DFT results

HSE06 predicts that CsIrS2 (space group R3m) has a bulk elastic modulus of 76 GPa.

HSE06 gives HfFeIr2 (space group P4/mmm) (remark: doubtful: the cell isn't fully relaxed) a bulk elastic modulus of 227 GPa.